Q: What does DD-PBE0 on HSE06 geometries give for a H$_\text{i}$-Ti$_\text{Hf}$ pair in HZO [Pc, monoclinic] (polar orthorhombic phase, Hf and Zr in alternate (001) planes, charge -3, spin 1, about C1 symmetry, nucleus: O with 2 Zr at 2.12 to 2.19 Å, 1 Ti at 2.18 Å and 1 Hf at 2.19 Å, 2.18 Å from the atom with the most spin)?
A: The isotropic ¹⁷O hyperfine coupling a is 2.30 MHz, the axial ¹⁷O hyperfine coupling b (A∥ = a + 2b) is 0.55 MHz, the quadrupole coupling eQVzz/h of ¹⁷O is -1.26 MHz and the net spin on the atom (in its Voronoi cell) is 0.031 electrons.

Q: What does r²SCAN on HSE06 geometries give for a Sn$_\text{Ga}$-Fe$_\text{Ga}$ pair in monoclinic gallium oxide (charge +1, spin 5/2, on the Ga site with 6 O at a mean 2.00 Å and the Ga site with 6 O at a mean 2.00 Å, about C1 symmetry, nucleus: O with 2 Ga at 1.84 to 1.95 Å and 1 Fe at 1.93 Å, 1.93 Å from the atom with the most spin) (remark: in a test radical the isotropic part was over 25% off the all-electron value)?
A: The isotropic ¹⁷O hyperfine coupling a is -15.9 MHz and the axial ¹⁷O hyperfine coupling b (A∥ = a + 2b) is -2.58 MHz.

Task: estimate the PBEsol on HSE06 geometries result for a V$_\text{O}$-Zr$_\text{Hf}$ pair in monoclinic hafnium oxide [P2$_{1}$/c, monoclinic] (charge +1, spin 1/2, on the O site with 3 Hf at a mean 2.08 Å, about C1 symmetry, nucleus: O with 3 Hf at 2.06 to 2.10 Å, 3.62 Å from the atom with the most spin).
Answer: isotropic ¹⁷O hyperfine coupling a -9.06 MHz, axial ¹⁷O hyperfine coupling b (A∥ = a + 2b) -2.60 MHz, quadrupole coupling eQVzz/h of ¹⁷O 0.75 MHz and net spin on the atom (in its Voronoi cell) 0.041 electrons

Task: estimate the DD-PBE0 on HSE06 geometries result for a F$_\text{i}$-Ti$_\text{Zr}$ pair in monoclinic zirconia (charge -2, spin 1/2, about C1 symmetry, nucleus: O with 1 Ti at 2.00 Å and 2 Zr at 2.03 to 2.04 Å, 2.0 Å from the atom with the most spin).
Answer: isotropic ¹⁷O hyperfine coupling a 4.52 MHz, axial ¹⁷O hyperfine coupling b (A∥ = a + 2b) -2.15 MHz, quadrupole coupling eQVzz/h of ¹⁷O 1.77 MHz and net spin on the atom (in its Voronoi cell) 0.017 electrons